First-principles data

Be4Te3Se in No. 115 / Boltzmann equation in r²SCAN+rVV10 / proportion of κ_lat due to interband phonon tunnelling at 300 K (r2SCAN with vdW interactions) 0.18 % / anisotropy factor κ_lat(max)/κ_lat(min) at T = 300 K from the BTE with the r2SCAN meta-GGA 1.42 / κ_lat along the lowest-conductivity axis (T = 300 K, BTE, r²SCAN) 33.18 W/m·K / mean phonon Γ/ω (r2SCAN+vdW, 300 K) 0.3 % / lattice thermal conductivity (κ_xx + κ_yy + κ_zz)/3 at 300 K (r2SCAN, BTE) 42.36 W/m·K
Cs3LaSb2O6 in P-3m1 / Boltzmann equation in r²SCAN+rVV10 / proportion of κ_lat due to interband phonon tunnelling at 300 K (r2SCAN with vdW interactions) 6.64 % / anisotropy factor κ_lat(max)/κ_lat(min) at T = 300 K from the BTE with the r2SCAN meta-GGA 2.01 / κ_lat along the lowest-conductivity axis (T = 300 K, BTE, r²SCAN) 1.20 W/m·K / mean phonon Γ/ω (r2SCAN+vdW, 300 K) 2.5 % / lattice thermal conductivity (κ_xx + κ_yy + κ_zz)/3 at 300 K (r2SCAN, BTE) 2.01 W/m·K